Calculated properties

compound, space group, case, method, remark, result
gas-phase dissociation Rh(acac)(CO)⁺ → Rh(CO) + acac⁺ (rearranged), -, acac: acetylacetonato, ωB97M-V//ωB97X-D3(BJ), not checked against measurements, dissociation energy D_0 4.15 eV
the reaction CH2* + O* → CH* + OH* on Ni(111), -, -, optB88-vdW//rev-vdW-DF2, the same calculation in rev-vdW-DF2 missed its lab check, transition-state energy relative to the separately adsorbed reactants 1.22 eV
gaseous Ru(allyl)Br⁺, -, cation of: (allyl)bromoruthenium, ωB97M-V//ωB97X-D3(BJ), a ground state's spin is unsure, ground-state 2S + 1 value 4
"Y-substituted Al0.67Sc0.33N in the layered hexagonal phase, kept flat, with Y at 4.17% cation-site occupancy", -, "0 GPa, Al30Sc16Y2N48 quasirandom supercell, single configuration", DFT-r2SCAN, not checked against measurements, energy relative to the wurtzite phase 96.7 meV per formula unit
"Rh6 on S-deficient monolayer MoS2 (freestanding, one S vacancy per 16 top S sites)", -, "putative global minimum, unreacted with the surface", HSE06+D3(BJ)//r²SCAN+rVV10, the same calculation in r2SCAN+rVV10 missed its lab check; each separated part has a vacancy of its own; rests on an intact structure that is metastable against reacting with the surface; the program warned about an electronic state, "cluster binding energy per atom vs. separated adatoms on the surface (positive = bound) -0.95 eV; fragmentation energy, N → 4 + 2 atoms, both fragments adsorbed -0.40 eV"
"thermal ALD of Rh on Rh(111) from Rh(hfac)(CO)2, then O2, then CH3OH", -, "doses: 10 Pa for 2 s then 100 Pa for 10 s then 100 Pa for 10 s, with 5 s purges, hfac: hexafluoroacetylacetonate", a mean-field microkinetic model on optB88-vdW//rev-vdW-DF2 (worse than guessing on published processes), "this model missed its lab check; the model has no sink for the precursor's carbon, so any that stays limits growth; no sign that the precursor is stable", upper edge of the ALD window within the scanned range of 50 to 400 °C 400 °C
β-Si3N4, P63/m, "Au on Si's site, charge -2, spin 1/2, about C1 symmetry, nucleus: N with 2 Si at 1.66 to 1.67 Å and 1 Au at 2.09 Å, 2.09 Å from the atom with the most spin", DFT-HSE06, -, l = 1 component of the spin population in the atom's PAW sphere 0.176 electrons
the reaction Al(CH3)3* → Al(CH3)2* + CH3* on Al/Ni-terminated NiAl(110) precovered with 3.7 (Cp) per nm², -, 1.64 nm² cell, rev-vdW-DF2, "the barrier may be too high, as the path starts above the reactants' lowest state; the saddle has no imaginary mode on a rigid slab; the saddle is mainly another motion than the bond's breaking", d(Al–C) at the transition state for the bond being cleaved 2.06 angstrom; net Bader charge of the adsorbate at the transition state -0.13 e; zero-point energy correction to the forward activation energy 0.04 eV
"hydroxylated (-111) surface of monoclinic ZrO2, with 4.5 bridging OH groups per nm²", -, "reaction O-H* + Ru(EtCp)(NC4H4) → O-Ru(NC4H4)* + EtCpH (Ru(EtCp)(NC4H4) = (ethylcyclopentadienyl)(pyrrolyl)ruthenium), 1.33 nm² supercell", r²SCAN+rVV10, -, Bader partial charge on the reacting H atom in the transition-state structure 0.35 e; Bader partial charge on the reacting Ru atom in the transition-state structure 0.90 e
amorphous SiO2 containing one OH for every six silicon atoms (simulated as Si36O75H6), -, "reaction Si-O + NH3 → Si-NH2 + H-O of one molecule with one Si-O bond, at the saddle point for breaking a typical 1.62 Å bond between the Si under attack (4 O neighbors) and the leaving O (2 Si neighbors, bond angle 137°)", r²SCAN+rVV10, the glass is a bond-switching model, imaginary frequency (rest of the glass fixed) 102 1/cm; distance of the departing oxygen atom from the attacked silicon atom 2.45 angstrom; distance between the attacked Si and the N of the molecule 1.80 angstrom; distance between the N of the molecule and the transferred H 1.06 angstrom; interatomic distance between the departing O and the migrating H 1.65 angstrom
amorphous In-Zn oxide (In:Zn = 1:1), -, "In atom (bonded to 5 O; to 6 O without the defect; 2.69 Å from the defect) at an O vacancy (charge 0; the missing O was bonded to 3 In; nearest metals In at 1.8 Å, In at 1.9 Å, In at 2.7 Å, Zn at 3.0 Å and Zn at 3.3 Å)", LAK on r²SCAN geometries, "such values missed their lab check, which had only other elements; a learned potential made the glass", quadrupole coupling constant C_Q of ¹¹⁵In 169 MHz
titanium mononitride, "Fm-3m, No. 225", "random substitution of titanium by silicon, 6% of Ti sites, equivalent to 2.9 per 100 total lattice sites", DFT-PBEsol, -, smallest nearest-neighbour separation between silicon atoms 2.89 angstrom; smallest separation between any silicon atom and its nearest titanium neighbour 2.88 angstrom; smallest separation between any silicon atom and its nearest nitrogen neighbour 1.83 angstrom; smallest nearest-neighbour separation between titanium atoms 2.88 angstrom; smallest separation between any titanium atom and its nearest nitrogen neighbour 2.05 angstrom; smallest nearest-neighbour separation between nitrogen atoms 2.61 angstrom
densified SiO2 glass, -, "one Ar atom, site of lowest insertion energy in one supercell, nearest atom of the unperturbed glass 2.99 Å from its center, tightest contact Ar–O 3.03 Å, thermal motion neglected", r²SCAN+rVV10, the glass is a bond-switching model, highest harmonic vibrational wavenumber of the guest in the rigid glass 120 1/cm; 2nd highest harmonic frequency from the guest-only partial Hessian 100 1/cm; harmonic vibrational frequency of the guest's 3rd highest mode with the glass atoms frozen 60 1/cm
amorphous Ga-Zn oxide (Ga:Zn = 1:2), -, "random atom, defect-free", HSE06 ΔSCF on r²SCAN geometries, not checked against measurements; a learned potential made the glass, "Eb(O 1s, highest of 16 sites) − Eb(O 1s, defect-free film mean) 0.57 eV; 1-sigma scatter of the oxygen 1s core-electron binding energy shift (ΔCEBE) across 16 sites 0.40 eV; mean O 1s binding-energy shift of the 3 sites coordinated by 2 Ga and 2 Zn, referenced to the mean for O in the defect-free film 0.23 eV; mean O 1s binding-energy shift of the 4 sites coordinated by 1 Ga and 2 Zn, referenced to the mean for O in the defect-free film -0.48 eV; mean O 1s binding-energy shift of the 5 sites coordinated by 1 Ga and 3 Zn, referenced to the mean for O in the defect-free film 0.33 eV; average Zn 2p chemical shift from the mean zinc binding energy in the defect-free film (4 sites) 0.12 eV"
gaseous SnMe2(CF3), -, name: dimethyl(trifluoromethyl)tin, PBE0-D3(BJ)//ωB97X-D3(BJ), not checked against measurements, ionisation energy (vertical) 8.07 eV; adiabatic ionization potential 7.10 eV; vertical first electron affinity 1.54 eV; adiabatic EA 2.22 eV; E(neutral) − E(anion) at the anion's equilibrium geometry 2.69 eV
"reaction MoF5(g) + 13/2 SiH2I2(g) → MoSi2(s) + 5/4 SiF4(g) + 13/4 SiI4(g) + 13/2 H2(g), per MoF5 consumed", -, -, r²SCAN+rVV10//rev-vdW-DF2, "this method missed its lab check, putting depositions too far uphill", "electronic energy change of the reaction, ΔE -7.74 eV; ΔrG at 200 °C, pi = 1 bar for every gas -8.72 eV; ΔrG at 300 °C, pi = 1 bar for every gas -8.89 eV; ΔrG at 400 °C, pi = 1 bar for every gas -9.07 eV"
gaseous MoO2(NH2), -, name: amidodioxomolybdenum, ωB97X-D3(BJ), -, zero point energy (ZPE) 0.865 eV; lowest harmonic vibrational frequency 104 1/cm; highest vibrational frequency in the harmonic approximation 3662 1/cm
the gas-phase reaction InMe2F → InMe2 + F, -, -, a collision-limit estimate on ωB97M(2)//PBE0-D3(BJ), not checked against measurements, upper-limit estimate of log10(k∞ / s⁻¹) at T = 200 °C -39.0; upper-limit estimate of log10(k∞ / s⁻¹) at T = 300 °C -29.3; upper-limit estimate of log10(k∞ / s⁻¹) at T = 400 °C -22.4
Mo(C2H5)F4* dissociation to Mo(C2H4)F4* + H* at the (110) surface of molybdenum, -, -, harmonic transition-state theory on r²SCAN+rVV10//rev-vdW-DF2, the same calculation in rev-vdW-DF2 missed its lab check on barriers, base-10 logarithm of the forward reaction rate constant in s⁻¹ at 200 °C 10.0; base-10 logarithm of the forward reaction rate constant in s⁻¹ at 300 °C 10.5; base-10 logarithm of the forward reaction rate constant in s⁻¹ at 400 °C 10.9; base-10 logarithm of the per-site reverse rate constant in s⁻¹ at 300 °C and unit coverages 2.1
ruthenium monoaluminide, "Pm-3m, No. 221", "complex formed by two interstitial oxygen atoms, CsCl type structure, 108-site supercell, 3.73 Å apart, sharing no host neighbours, each O beside 2 Al and 3 Ru", DFT-r2SCAN, "not checked against measurements; the interaction reaches far, so further shells and periodic images may matter", "E_bind (> 0 attractive, < 0 repulsive) -0.250 eV"
"one Na atom on free-standing monolayer h-BN with a 21.8° tilt boundary of pentagons and heptagons, with N-N bonds", -, where it lands from above, r²SCAN+rVV10, -, net atomic charge of Na from Bader analysis 0.14 e; Hirshfeld magnetic moment of Na 0.79 μ_B; N↑ − N↓ 1 μ_B; minimum Na–N distance 3.54 angstrom; minimum Na–B distance 3.84 angstrom
melt-quenched amorphous InGaZnO4 (quench rate 3 K/ps), -, "O atom (bonded to 3 In and 1 Ga; 3.22 Å from the defect) at interstitial H (charge +1; as a hydroxyl; nearest metals Zn at 2.4 Å, Zn at 2.5 Å, In at 2.6 Å, In at 2.8 Å and Ga at 3.3 Å)", DFT-r2SCAN, such values missed their lab check; a learned potential made the glass, ¹⁷O NMR quadrupolar coupling parameter C_Q 2.18 MHz; asymmetry ηQ of the quadrupole coupling tensor 0.64
"amorphous Si2N2O with 1.7 NH2, 3.4 OH and 3.4 NH per nm²", -, "reaction N-H* + Hf(NMe2)4 → N-Hf(NMe2)3* + HNMe2 (Hf(NMe2)4 = tetrakis(dimethylamido)hafnium), 1.18 nm² cell", rev-vdW-DF2//r²SCAN+rVV10, r2SCAN+rVV10 missed its lab check on barriers; its edge-sharing tetrahedra may be unusually reactive; one patch of a glass that a learned potential made; the saddle may be that of another motion; the slab has a lower form, saddle-point energy relative to the isolated reactants -0.85 eV
gaseous IrI2⁻, -, "triplet, anion of: iridium diiodide", r²SCAN-D4//ωB97X-D3(BJ), "the singlet is spin-contaminated, so the true gap is probably about twice this", ΔE_elec(singlet − triplet) 0.44 eV